DFT results

compound & symmetry & case & theory & remark & result \\
\hline
amorphous InGaO_x (In/Ga = 1/5) & - & O atom (bonded to 2 Ga; to 1 In and 2 Ga without the defect; 1.42 Å from the defect) at an O vacancy (charge +2; the missing O was bonded to 3 Ga; nearest metals Ga at 1.9 Å, Ga at 2.2 Å, Ga at 2.8 Å, Ga at 3.0 Å and Ga at 3.3 Å) & r²SCAN & such values missed their lab check; a learned potential made the glass; includes a lasting rearrangement of the glass & ¹⁷O C_Q 4.31 MHz; electric field gradient asymmetry parameter 0.82 \\
hydroxylated monoclinic ZrO$_2$ ($\bar{1}$11) facet with 4.5 μ-OH groups per nm² & - & surface O atom (bonded to H and Zr, and to C of the adsorbate; donating an H bond to O; 0.5 Å above the adsorbate-free surface's top heavy atom) beside intact adsorbed acetone, surface coverage 0.75 nm⁻² & HSE06 ΔSCF on r²SCAN+rVV10 geometries & its lab check passed, but had no case like this; a bond of the surface opens & O 1s core ionization energy (relative to the vacuum level of the surface with no adsorbate, calibrated using one experimental peak) 537.17 eV; ΔBE(O 1s) vs. the substrate peak 2.53 eV \\
antipolar orthorhombic (Pbca) ZrO2 with Al on 6.25% of the cation sites, Si on 3.12% of the cation sites and compensating vacancies on 1.56% of the O sites & - & stress-free, one quasi-random Zr29Al2SiO63 cell & GGA-PBEsol & not checked against measurements; the polar phase is strongly distorted & total energy difference with respect to the polar Pca2_1 polymorph 18.9 meV per formula unit \\
wurtzite AlN & P63mc & Zn on Al's site next to a vacancy of Al, in its lowest form at each charge & r²SCAN & the spin is unsure; the pair may not be bound; its two charges lie on unlike sites or axes; not checked against measurements & (-2/-1) thermodynamic transition level above the valence band edge 1.84 eV; shift per unit pressure of the (-1/-2) defect level measured from the valence band edge, E$_T$ − E$_V$ 5 meV/GPa; pressure coefficient of the depth of the (-1/-2) charge transition level below the conduction band edge 37 meV/GPa \\
hafnium diboride (HfB$_2$) & P6/mmm, #191 & Mn substitutional on B, chemical-potential range limited by precipitation of the pure elements or by vacancies forming spontaneously, without other compounds as competing phases & PBEsol on r²SCAN geometries & not checked against measurements; may not be converged with the cell's size & solution energy of Mn under Hf-rich conditions, relative to bulk Mn 3.53 eV; solution energy of Mn under B-rich conditions, relative to bulk Mn 5.14 eV \\
Ti2AlC & P63/mmc & F migration by the interstitial mechanism, in the slowest direction, along [001] & r²SCAN + harmonic transition-state theory & not checked against measurements; one saddle of the network is mostly a move of host atoms, with an assumed prefactor & log10 diffusivity (m²/s, T = 100 °C) -75.8; log10 diffusivity (m²/s, T = 400 °C) -44.4; log10 diffusivity (m²/s, T = 800 °C) -29.9; diffusion activation energy Q (from the slope of the Arrhenius plot at 400 °C) 5.21 eV; log10 of the diffusion pre-exponential factor D$_0$ (m²/s) at 400 °C -5.4 \\
dimolybdenum carbide (Mo$_2$C) & Pbcn, #60 & B in an interstitial position, p(B$_2$H$_6$) = p(H$_2$) = 1 bar, assuming no compound formation & RPBE on rescaled r²SCAN geometries & not checked against measurements & base-10 logarithm of the solid solubility of boron at 100 °C in atoms per matrix atom -4.0 \\
ZB indium phosphide & - & Cl in an interstitial position, in the lowest-energy configuration along its migration path & HSE06 & the same calculation in r2SCAN missed its lab check & relaxation volume ΔV$_{rel}$ of the -1 charge state, Fermi energy at the valence band edge 24.3 Å^3; relaxation volume of the defect with charge -1, electron chemical potential at the CBM 10.1 Å^3 \\
MFM capacitor at V = 0 (film: Pca21 HfO$_2$ (001), both electrodes: W (110)) & - & 8 cation planes thick, bcc W strained to fit the film, abrupt single-domain model, polarization counted from cubic fluorite, with 1/2 O removed and 1/2 N added for each outermost cation at its top interface, polarized away from the top interface & r²SCAN+rVV10 & not checked against measurements; includes any change in the interface's reconstruction & energy change from the stoichiometric interface (relative to O2 and N2 at 0 K, uncorrected) 1.99 eV per O replaced \\
HfO2 & Pca21 & Y on Hf's site next to a vacancy of O, in its lowest form at each charge & HSE06 & not checked against measurements & relaxation volume ΔV$_{rel}$ of the +1 charge state, Fermi energy at the valence band edge 5.3 Å^3; relaxation volume of the defect with charge +1, electron chemical potential at the CBM 6.7 Å^3; slope of defect formation energy vs. (001) biaxial tensile strain, charge state +1, Fermi level at VBM -54 meV/%; dE^f/dε under [100] uniaxial tension, charge state +1, E$_F$ = E$_V$ -34 meV/% \\
amorphous Si$_2$N$_2$O surface with 1.7 NH$_2$/nm², 3.4 OH/nm² and 3.4 NH/nm² & - & etch step (*N)(*O)2Si(OH) + H2O(g) → (*O)2Si(OH)2 + *NH (H2O breaking the Si-N back bond), at the Si atom initially coordinated to three O at 1.62, 1.63 and 1.63 Å and one N at 1.71 Å, breaking the 1.71 Å bond, 1.18 nm² supercell & RPBE//r²SCAN+rVV10 & r2SCAN+rVV10 missed its lab check on barriers; a higher saddle may lie on the way; its edge-sharing tetrahedra may be unusually reactive; one patch of a glass that a learned potential made; one site of one small amorphous model; the surface is metastable, as it has a lower form & activation barrier relative to the adsorbed reactants 1.67 eV; ΔE$_{TS}$ vs. isolated reactants 1.24 eV; reverse activation energy 0.79 eV \\
gas-phase dissociative ionization PdF(hfac) + e⁻ → PdF + hfac⁺ (rearranged) + 2 e⁻ & - & hfac: hexafluoroacetylacetonato & B2GP-PLYP-D3(BJ)//ωB97X-D3(BJ) & not checked against measurements & 0 K thermochemical limit for the reaction 12.93 eV \\